Calculated properties

crystal; space group; functional; result
TaMoS3Se; P3m1; optB88-vdW; density of electronic states g(E) within roughly 0.2 eV on either side of the Fermi level 0.441 states/eV per atom
InBN2; P3m1; HSE03; computed E_gap 1.6 eV